First-principles data

At the r2SCAN level, CeRuSn (C2/m) shows a shortest interatomic distance of 2.264 angstrom.

According to r2SCAN, ZrKSe₂F (P2₁/m) has a shortest interatomic distance of 1.999 angstrom.

According to r2SCAN, Ag2GeTe3 (Cc) has a shortest interatomic distance of 2.578 angstrom.

According to r2SCAN, Sn₆SSe₅ (C2/m) has a shortest interatomic distance of 2.925 angstrom.

At the HSE06 level, ordered In₀.₅Ga₀.₅S (P2₁/m) shows a shortest interatomic distance of 2.190 angstrom.

At the r2SCAN level, Sn₆Cu₄AuCo (C2/m) shows a shortest interatomic distance of 2.483 angstrom.

At the HSE06 level, ordered Ga₀.₆Al₀.₄P₀.₂As₀.₈ (Cm) shows a shortest interatomic distance of 2.375 angstrom.

According to HSE06, AuLaS₂ (R-3m) (remark: doubtful: two programs disagree under PBEsol) has a shortest interatomic distance of 2.285 angstrom.

According to r2SCAN, ordered Hf₀.₅Ti₀.₅Si₀.₅Ge₀.₅ (P2₁/m) has a shortest interatomic distance of 2.400 angstrom.

At the r2SCAN level, BiRhSr (P2₁/m) shows a shortest interatomic distance of 2.693 angstrom.

At the r2SCAN level, Ga₂In₂La₃ (C2/m) shows a shortest interatomic distance of 2.530 angstrom.

At the r2SCAN level, Pb₆Se₅Te (C2/m) shows a shortest interatomic distance of 3.030 angstrom.

According to r2SCAN, ZrScSr₂O₆ (P2₁/c) has a shortest interatomic distance of 2.087 angstrom.

At the PBEsol level, InPd₂Sb (P2₁/c) shows a shortest interatomic distance of 2.643 angstrom.

At the r2SCAN level, W₃TaSi₈ (C2/m) shows a shortest interatomic distance of 2.613 angstrom.

At the r2SCAN level, Pt₂IrMo₃ (P2/m) shows a shortest interatomic distance of 2.688 angstrom.

At the r2SCAN level, SnZnBa₂ (P2₁/m) shows a shortest interatomic distance of 2.954 angstrom.

At the HSE06 level, BaScAuS3 (P21/m) shows a shortest interatomic distance of 2.491 angstrom.

According to PBEsol, VAu (P21/m) has a shortest interatomic distance of 2.470 angstrom.

At the HSE06 level, InNa₅S₄ (P2₁/m) shows a shortest interatomic distance of 2.467 angstrom.

At the PBEsol level, PbSbO2I (P21/m) shows a shortest interatomic distance of 2.008 angstrom.

According to HSE06, ZnCu₂SiS₃Se (Cm) has a shortest interatomic distance of 2.146 angstrom.

According to HSE06, AlGaS₂Se (Cm) has a shortest interatomic distance of 2.180 angstrom.

According to r2SCAN, Hf2Ti3Ge4 (P21/c) has a shortest interatomic distance of 2.526 angstrom.